{"compound": "Ce3TiO7", "space_group": "Cmcm", "method": "r²SCAN+U", "computed total gap width in the non-metallic spin channel [eV]": 3.52}
{"compound": "Ac3Zn2CoO9", "space_group": "P-3m1", "method": "r²SCAN+U", "computed total gap width in the non-metallic spin channel [eV]": 1.76}
{"compound": "Li3CeU2S6", "space_group": "C2/m", "method": "DFT (r2SCAN)", "computed total gap width in the non-metallic spin channel [eV]": 2.89}
{"compound": "chromium(III) selenide", "space_group": "P-1", "method": "DFT (r2SCAN)", "computed total gap width in the non-metallic spin channel [eV]": 1.23}
{"compound": "Ba4InNb3O12", "space_group": "Im-3m", "method": "DFT (r2SCAN)", "computed total gap width in the non-metallic spin channel [eV]": 3.65}
{"compound": "RbEuGeS4", "space_group": "P21", "method": "r²SCAN+rVV10", "computed total gap width in the non-metallic spin channel [eV]": 3.15}
{"compound": "Li3PaU3S8", "space_group": "R-3m", "method": "DFT (r2SCAN)", "computed total gap width in the non-metallic spin channel [eV]": 2.85}
{"compound": "Zn2CrN3", "space_group": "Cmc21", "method": "DFT (r2SCAN)", "computed total gap width in the non-metallic spin channel [eV]": 1.99}
{"compound": "Sr3Ca5Mn4Fe4O24", "space_group": "Cm", "method": "r²SCAN+U", "computed total gap width in the non-metallic spin channel [eV]": 1.40}
{"compound": "potassium hexafluoroplatinate(V)", "space_group": "R-3m", "method": "DFT (r2SCAN)", "computed total gap width in the non-metallic spin channel [eV]": 3.58}
{"compound": "BaCu2RhF8", "space_group": "C2/m", "method": "DFT (r2SCAN)", "computed total gap width in the non-metallic spin channel [eV]": 2.30}
{"compound": "Co2MnSe4", "space_group": "C2/m", "method": "DFT (r2SCAN)", "computed total gap width in the non-metallic spin channel [eV]": 0.65}
{"compound": "Co4AmO8", "space_group": "C2/m", "method": "r²SCAN+U", "computed total gap width in the non-metallic spin channel [eV]": 1.73}
{"compound": "Cm3ReN6", "space_group": "Cmc21", "method": "DFT (r2SCAN)", "computed total gap width in the non-metallic spin channel [eV]": 2.86}
{"compound": "Sr3CaMn2FeO10", "space_group": "I4mm", "method": "r²SCAN+U", "computed total gap width in the non-metallic spin channel [eV]": 1.12}
{"compound": "Cs2BaV3F12", "space_group": "C2/m", "method": "r²SCAN+U", "computed total gap width in the non-metallic spin channel [eV]": 6.30}